Computed values

DFT (PBE) gives InGaPAs [Cm] (+3% biaxial strain in the (001) plane) a first-shell In bond distance (max.) of 2.695 Å and a strain perpendicular to the (001) plane of -2.217 %.
PW91 predicts that LaFeO3 (lanthanum orthoferrite) [Pm-3m, no. 221] has a magnetization M of 0.59 μB per atom. When LaFeO3 (orthorhombic perovskite, Pnma) is measured, the saturation moment per atom is 0.0088 μB (single crystal, in a saturating field, weak ferromagnetic moment of canted antiferromagnet, bulk).
HSE06 hybrid DFT gives Au1 Br1 I1 K1 [R3m, no. 160] (under 1.5 GPa pressure) a computed smallest valence-to-conduction band gap at the same k-point of 0.759 eV.
SevenNet-0 (machine-learned potential) predicts that CaSrNb2O6 [P4/mmm] has a V/N of 13.5 Å^3/atom.
DFT (PBE) gives MgCdW2O6 [R3] a V/N of 11.8 Å^3/atom.
HSE06@PBE gives Ba4 In1 Nb1 O8 [C2/m, no. 12] (under 12 GPa pressure) a computed bandgap of 4.03 eV.
SCAN predicts that hexagonal hafnium diboride (-0.8% strain applied along the [0001] axis) has a DOS near E_F (about ±0.2 eV) of 0.096 states/eV per atom, a total energy per atom referenced to zero strain of 0.972 meV per atom and an applied uniaxial stress (σ > 0 for tension) of -3.411 GPa.
PW91 gives Al1 B2 P3 [P3m1, no. 156] (+0.5% strain applied along the [0001] axis) a computed bandgap of 0.17 eV.
r2SCAN meta-GGA gives a 2D sheet of Nb1 S4 Se4 Ta1 Zr2 (biaxially strained in plane by -0.75%) a total energy per atom referenced to zero strain of 1.451 meV per atom and a mean normal membrane stress (tension positive) of -0.776 N/m.
PBEsol+D3(BJ) gives parascandolaite (potassium magnesium trifluoride) an ε_∞ (isotropic average) of 2.118, a static refractive index n(0) averaged over directions of 1.455 and a birefringence n_∥ − n_⊥ relative to the optic axis of 0.000. Measurements on KMgF3 (Pm-3m) find an electronic permittivity of 2.04 (cubic perovskite) and a refractive index of 1.392 (at 589 nm).
r2SCAN meta-GGA predicts that antiperovskite Co3InN (without spin polarization) (remark: doubtful: it includes the strain energy of another functional's geometry) has an energy relative to the ferromagnetically initialized state of 208.8 meV per Co atom.
PET-MAD-S 1.6 (machine-learned potential) gives GePb3C6 [Cm] an E_f of 0.98 eV per atom.
DFT (PBEsol) predicts that Al1 Ga1 In1 P3 [P3m1, no. 156] (fixed InGaAlAs3 cell) has a compression modulus of 45 GPa.
SevenNet-l3i5 (machine-learned potential) gives PbSi11 [P3m1] a G_VRH of 31.81 GPa, a VRH-averaged elastic modulus E of 83.00 GPa, a C11 of 127.9 GPa, a C12 of 48.98 GPa, a C13 of 46.49 GPa and a C33 of 101.4 GPa.
RPBE predicts that SrCo2CO [Fmmm] has a DOS near E_F (about ±0.2 eV) of 0.459 states/eV per atom, a spin polarisation in the vicinity of the Fermi level of -1.58 % and a maximum local spin moment of 0.123 Bohr magnetons.
DFT (PBEsol) gives Ag2 In1 La1 [Fm-3m, no. 225] (biaxial ε_∥ = -1.5%, (110) plane) a DOS near E_F (about ±0.2 eV) of 0.397 states/eV per atom, a mean carrier speed at the Fermi energy of 5.985 10⁵ m/s, a total energy per atom referenced to zero strain of 3.681 meV per atom and a ⟨σ_∥⟩ (tension positive) of -1.708 GPa.